Simulation summary

DFT-r2SCAN predicts that S on the F site in alpha-aluminium fluoride (remark: this charge state isn't settled) has a net atomic charge of S from Bader analysis, defect charge state +5 of 2.90 e, a net atomic charge of S from Bader analysis, defect charge state +4 of 2.10 e, a net atomic charge of S from Bader analysis, defect charge state +2 of 0.55 e, a net atomic charge of S from Bader analysis, defect charge state +1 of -0.14 e, a net atomic charge of S from Bader analysis, defect charge state 0 of -0.78 e and a net atomic charge of S from Bader analysis, defect charge state -1 of -1.51 e. r2SCAN+rVV10 predicts that S on the Se site in orthorhombic GeAsSe (Pnna) (remark: this charge state isn't settled) has a net atomic charge of S from Bader analysis, defect charge state -2 of -0.79 e. DFT-r2SCAN predicts that S on the O site in LiNbO3-type lithium tantalate has a net atomic charge of S from Bader analysis, defect charge state +4 of 1.15 e, a net atomic charge of S from Bader analysis, defect charge state +2 of -0.09 e and a net atomic charge of S from Bader analysis, defect charge state 0 of -1.13 e. DFT-r2SCAN predicts that S on the O site in polar orthorhombic zirconium dioxide (on the 4a site with 3 Zr + 1 O neighbours at a mean 2.23 Å) (remark: this charge state isn't settled) has a net atomic charge of S from Bader analysis, defect charge state -2 of -1.15 e. DFT-r2SCAN gives S on the O site in rhombohedral yttrium oxyfluoride (R-3m) a net atomic charge of S from Bader analysis, defect charge state -3 of -1.32 e and a net atomic charge of S from Bader analysis, defect charge state -4 of -1.33 e. DFT-r2SCAN gives S on the N site in hexagonal indium nitride a net atomic charge of S from Bader analysis, defect charge state +1 of -1.05 e. DFT-r2SCAN gives S on P's site in zinc-blende GaP (F-43m) a net atomic charge of S from Bader analysis, defect charge state +1 of -0.95 e and a net atomic charge of S from Bader analysis, defect charge state 0 of -0.95 e. r2SCAN+rVV10 gives a neutral S atom on P's site in mixed-dimer (2×4) reconstruction of clean InP(001) (2.77 nm² cell) a Bader charge of the S atom (in the top atomic layer) of -0.95 e, a Bader charge of the S atom (in the third atomic layer) of -1.03 e and a Bader charge of the S atom (in the seventh atomic layer) of -1.00 e. DFT-r2SCAN gives S on the O site in rutile germania a net atomic charge of S from Bader analysis, defect charge state +2 of 0.07 e, a net atomic charge of S from Bader analysis, defect charge state +1 of -0.49 e and a net atomic charge of S from Bader analysis, defect charge state 0 of -0.85 e. r2SCAN+rVV10 gives S on the Te site in rhombohedral antimony(III) telluride (R-3m) (on the 6c site with 3 Sb neighbours at a mean 3.00 Å) a net atomic charge of S from Bader analysis, defect charge state 0 of -0.80 e. DFT-r2SCAN gives substitutional S in diamond cubic silicon (remark: may be far off, from a poor partition) a net atomic charge of S from Bader analysis, defect charge state +2 of -1.20 e, a net atomic charge of S from Bader analysis, defect charge state +1 of -1.14 e and a net atomic charge of S from Bader analysis, defect charge state 0 of -1.11 e. DFT-r2SCAN gives S on As's site in cubic BAs (F-43m) a net atomic charge of S from Bader analysis, defect charge state +1 of -1.11 e and a net atomic charge of S from Bader analysis, defect charge state 0 of -1.09 e. DFT-r2SCAN predicts that S on the O site in ferroelectric lithium niobate (R3c) has a net atomic charge of S from Bader analysis, defect charge state +6 of 2.50 e, a net atomic charge of S from Bader analysis, defect charge state +2 of -0.02 e and a net atomic charge of S from Bader analysis, defect charge state 0 of -1.04 e.